Computed values

r²SCAN predicts that In2NiFeLa6 in I4mm has a number of electrons in occupied 5d states per La atom of 2.2, an occupied La 5d band center relative to the Fermi level of -1.66 eV, a number of electrons in occupied 4f states per La atom of 0.2, an occupied La 4f band center relative to the Fermi level of -1.38 eV, a number of electrons in occupied 3d states per Fe atom of 7.0 and an occupied Fe 3d band center relative to the Fermi level of -1.96 eV.